ZrAu₃ [Pmmn], top surface (101), transport within that plane at right angles to [010], monocrystalline, completely diffuse boundary scattering, cell chosen with a < b | r2SCAN + a Boltzmann size-effect model (remark: not checked against measurements; its bulk resistivity comes from a calculation that missed its lab check) | 295 K resistivity of a 5 nm-thick film: 58.7 micro-ohm cm | 295 K resistivity of a 10 nm-thick film: 47.6 micro-ohm cm | 295 K resistivity of a 20 nm-thick film: 42.2 micro-ohm cm
CrB-type nickel monoboride, single-crystalline, (011) top surface, in-plane current with I ⟂ [100], specularity parameter p = 0 at all surfaces | r2SCAN + a Boltzmann size-effect model (remark: not checked against measurements; its bulk resistivity comes from a calculation that missed its lab check) | 295 K resistivity of a 5 nm-thick film: 20.0 micro-ohm cm | 295 K resistivity of a 10 nm-thick film: 14.9 micro-ohm cm | 295 K resistivity of a 20 nm-thick film: 12.1 micro-ohm cm
delta-Ni₅Ga₃, top surface (101), transport along [010], monocrystalline, completely diffuse boundary scattering, cell chosen with a < b | r2SCAN + a Boltzmann size-effect model (remark: not checked against measurements; its bulk resistivity comes from a calculation that missed its lab check) | 295 K resistivity of a 5 nm-thick film: 32.6 micro-ohm cm | 295 K resistivity of a 10 nm-thick film: 24.8 micro-ohm cm | 295 K resistivity of a 20 nm-thick film: 20.5 micro-ohm cm
FeB-type titanium monosilicide [Pnma], no grain boundaries, completely diffuse surface scattering, orientation average | r2SCAN + a Boltzmann size-effect model (remark: not checked against measurements; its bulk resistivity comes from a calculation that missed its lab check) | 295 K resistivity of a 5 nm-thick film: 48.7 micro-ohm cm | 295 K resistivity of a 10 nm-thick film: 35.3 micro-ohm cm | 295 K resistivity of a 20 nm-thick film: 27.9 micro-ohm cm | 295 K resistivity of a 50 nm-thick film: 23.2 micro-ohm cm
Ni3Sn [Pmmn], (011) top surface, current in that plane and perpendicular to [100], single crystal with fully diffuse surfaces, with the a axis shorter than b | r2SCAN + a Boltzmann size-effect model (remark: not checked against measurements; its bulk resistivity comes from a calculation that missed its lab check) | 295 K resistivity of a 5 nm-thick film: 17.9 micro-ohm cm | 295 K resistivity of a 10 nm-thick film: 13.2 micro-ohm cm | 295 K resistivity of a 20 nm-thick film: 10.8 micro-ohm cm
Ru2NbAl [Fm-3m], averaged over orientations, single crystal with fully diffuse surfaces | r2SCAN + a Boltzmann size-effect model (remark: not checked against measurements; its bulk resistivity comes from a calculation that missed its lab check; it has a gap in HSE06, so may be no metal) | 295 K resistivity of a 5 nm-thick film: 237 micro-ohm cm | 295 K resistivity of a 10 nm-thick film: 153 micro-ohm cm | 295 K resistivity of a 20 nm-thick film: 105 micro-ohm cm | 295 K resistivity of a 50 nm-thick film: 71.5 micro-ohm cm
rock-salt tin monophosphide [Fm3̄m], no grain boundaries, completely diffuse surface scattering, orientation average | r2SCAN+SOC + a Boltzmann size-effect model (remark: not checked against measurements; its bulk resistivity comes from a calculation that missed its lab check) | 295 K resistivity of a 5 nm-thick film: 18.9 micro-ohm cm | 295 K resistivity of a 10 nm-thick film: 14.1 micro-ohm cm | 295 K resistivity of a 20 nm-thick film: 11.5 micro-ohm cm | 295 K resistivity of a 50 nm-thick film: 10.1 micro-ohm cm
Ti₂AlC MAX phase [P6₃/mmc], (101̄1)-oriented single crystal, current direction [1̄21̄0], completely diffuse boundary scattering at the surfaces | r2SCAN + a Boltzmann size-effect model (remark: not checked against measurements; its bulk resistivity comes from a calculation that missed its lab check) | 295 K resistivity of a 5 nm-thick film: 23.5 micro-ohm cm | 295 K resistivity of a 10 nm-thick film: 15.8 micro-ohm cm | 295 K resistivity of a 20 nm-thick film: 11.8 micro-ohm cm
CaRh2Ge2 [I4/mmm], (100) top surface, current along [010], single crystal with fully diffuse surfaces | r2SCAN + a Boltzmann size-effect model (remark: not checked against measurements; its bulk resistivity comes from a calculation that missed its lab check) | 295 K resistivity of a 5 nm-thick film: 35.5 micro-ohm cm | 295 K resistivity of a 10 nm-thick film: 26.3 micro-ohm cm | 295 K resistivity of a 20 nm-thick film: 21.3 micro-ohm cm
Al₈Mo₃ [C2/m], single-crystalline, (011) top surface, in-plane current with I ⟂ [100], specularity parameter p = 0 at all surfaces | r2SCAN + a Boltzmann size-effect model (remark: not checked against measurements; its bulk resistivity comes from a calculation that missed its lab check; it has a gap in HSE06, so may be no metal) | 295 K resistivity of a 5 nm-thick film: 590 micro-ohm cm | 295 K resistivity of a 10 nm-thick film: 415 micro-ohm cm | 295 K resistivity of a 20 nm-thick film: 313 micro-ohm cm
Ni3Sn-type MoRh₃, (101̄0)-oriented single crystal, current direction [0001], completely diffuse boundary scattering at the surfaces | r2SCAN + a Boltzmann size-effect model (remark: not checked against measurements; its bulk resistivity comes from a calculation that missed its lab check) | 295 K resistivity of a 5 nm-thick film: 25.2 micro-ohm cm | 295 K resistivity of a 10 nm-thick film: 22.5 micro-ohm cm | 295 K resistivity of a 20 nm-thick film: 20.9 micro-ohm cm
ScCo₂Si₂ [I4/mmm], single-crystalline, (100) top surface, in-plane current with I ⟂ [010], specularity parameter p = 0 at all surfaces | r2SCAN + a Boltzmann size-effect model (remark: not checked against measurements; its bulk resistivity comes from a calculation that missed its lab check) | 295 K resistivity of a 5 nm-thick film: 17.3 micro-ohm cm | 295 K resistivity of a 10 nm-thick film: 13.2 micro-ohm cm | 295 K resistivity of a 20 nm-thick film: 11.0 micro-ohm cm
RhTe (rhodium monotelluride) [P6₃/mmc], no grain boundaries, completely diffuse surface scattering, orientation average | PBEsol + a Boltzmann size-effect model (remark: not checked against measurements; its bulk resistivity comes from a calculation that missed its lab check) | 295 K resistivity of a 5 nm-thick film: 31.1 micro-ohm cm | 295 K resistivity of a 10 nm-thick film: 26.0 micro-ohm cm | 295 K resistivity of a 20 nm-thick film: 23.5 micro-ohm cm | 295 K resistivity of a 50 nm-thick film: 22.1 micro-ohm cm
Ni2Ga3 [P-3m1], averaged over orientations, single crystal with fully diffuse surfaces | r2SCAN + a Boltzmann size-effect model (remark: not checked against measurements; its bulk resistivity comes from a calculation that missed its lab check) | 295 K resistivity of a 5 nm-thick film: 19.9 micro-ohm cm | 295 K resistivity of a 10 nm-thick film: 13.9 micro-ohm cm | 295 K resistivity of a 20 nm-thick film: 10.6 micro-ohm cm | 295 K resistivity of a 50 nm-thick film: 8.39 micro-ohm cm
Pd2B [Pnnm], (100) top surface, current along [001], single crystal with fully diffuse surfaces | r2SCAN + a Boltzmann size-effect model (remark: not checked against measurements; its bulk resistivity comes from a calculation that missed its lab check) | 295 K resistivity of a 5 nm-thick film: 39.9 micro-ohm cm | 295 K resistivity of a 10 nm-thick film: 32.0 micro-ohm cm | 295 K resistivity of a 20 nm-thick film: 27.5 micro-ohm cm
CrB-type HfAl [Cmcm], no grain boundaries, completely diffuse surface scattering, orientation average | r2SCAN+SOC + a Boltzmann size-effect model (remark: not checked against measurements; its bulk resistivity comes from a calculation that missed its lab check) | 295 K resistivity of a 5 nm-thick film: 50.1 micro-ohm cm | 295 K resistivity of a 10 nm-thick film: 41.0 micro-ohm cm | 295 K resistivity of a 20 nm-thick film: 36.5 micro-ohm cm | 295 K resistivity of a 50 nm-thick film: 33.9 micro-ohm cm
η2-CuAl [C2/m], (111) top surface, current in that plane and perpendicular to [1-10], single crystal with fully diffuse surfaces | r2SCAN + a Boltzmann size-effect model (remark: not checked against measurements; its bulk resistivity comes from a calculation that missed its lab check) | 295 K resistivity of a 5 nm-thick film: 15.9 micro-ohm cm | 295 K resistivity of a 10 nm-thick film: 10.3 micro-ohm cm | 295 K resistivity of a 20 nm-thick film: 7.31 micro-ohm cm
C14 Laves phase Mg₂Cu₃Si, no grain boundaries, completely diffuse surface scattering, orientation average | r2SCAN + a Boltzmann size-effect model (remark: not checked against measurements; its bulk resistivity comes from a calculation that missed its lab check) | 295 K resistivity of a 5 nm-thick film: 23.9 micro-ohm cm | 295 K resistivity of a 10 nm-thick film: 16.4 micro-ohm cm | 295 K resistivity of a 20 nm-thick film: 12.2 micro-ohm cm | 295 K resistivity of a 50 nm-thick film: 9.61 micro-ohm cm
LiCu₂Ge [Fm3̄m], (111)-oriented single crystal, current direction [101̄], completely diffuse boundary scattering at the surfaces | r2SCAN + a Boltzmann size-effect model (remark: not checked against measurements; its bulk resistivity comes from a calculation that missed its lab check) | 295 K resistivity of a 5 nm-thick film: 16.5 micro-ohm cm | 295 K resistivity of a 10 nm-thick film: 11.8 micro-ohm cm | 295 K resistivity of a 20 nm-thick film: 9.33 micro-ohm cm
TiPt₈ [I4/mmm], single-crystalline, (111) top surface, in-plane current with I ⟂ [101̄], specularity parameter p = 0 at all surfaces | r2SCAN + a Boltzmann size-effect model (remark: not checked against measurements; its bulk resistivity comes from a calculation that missed its lab check) | 295 K resistivity of a 5 nm-thick film: 21.8 micro-ohm cm | 295 K resistivity of a 10 nm-thick film: 17.2 micro-ohm cm | 295 K resistivity of a 20 nm-thick film: 14.8 micro-ohm cm
Sc₂RuIn [P4/mmm], (101)-oriented single crystal, current direction [010], completely diffuse boundary scattering at the surfaces | r2SCAN + a Boltzmann size-effect model (remark: not checked against measurements; its bulk resistivity comes from a calculation that missed its lab check) | 295 K resistivity of a 5 nm-thick film: 28.3 micro-ohm cm | 295 K resistivity of a 10 nm-thick film: 23.6 micro-ohm cm | 295 K resistivity of a 20 nm-thick film: 20.8 micro-ohm cm
NiAs-type platinum monobismuthide, no grain boundaries, completely diffuse surface scattering, orientation average | r2SCAN+SOC + a Boltzmann size-effect model (remark: not checked against measurements; its bulk resistivity comes from a calculation that missed its lab check) | 295 K resistivity of a 5 nm-thick film: 26.6 micro-ohm cm | 295 K resistivity of a 10 nm-thick film: 21.2 micro-ohm cm | 295 K resistivity of a 20 nm-thick film: 18.3 micro-ohm cm | 295 K resistivity of a 50 nm-thick film: 16.7 micro-ohm cm
LaPd₂Si₂ [I4/mmm], no grain boundaries, completely diffuse surface scattering, orientation average | r2SCAN + a Boltzmann size-effect model (remark: not checked against measurements; its bulk resistivity comes from a calculation that missed its lab check) | 295 K resistivity of a 5 nm-thick film: 33.8 micro-ohm cm | 295 K resistivity of a 10 nm-thick film: 27.0 micro-ohm cm | 295 K resistivity of a 20 nm-thick film: 23.5 micro-ohm cm | 295 K resistivity of a 50 nm-thick film: 21.4 micro-ohm cm
AuAl [P2₁/m], no grain boundaries, completely diffuse surface scattering, orientation average | r2SCAN + a Boltzmann size-effect model (remark: not checked against measurements; its bulk resistivity comes from a calculation that missed its lab check) | 295 K resistivity of a 5 nm-thick film: 29.2 micro-ohm cm | 295 K resistivity of a 10 nm-thick film: 21.5 micro-ohm cm | 295 K resistivity of a 20 nm-thick film: 17.5 micro-ohm cm | 295 K resistivity of a 50 nm-thick film: 15.0 micro-ohm cm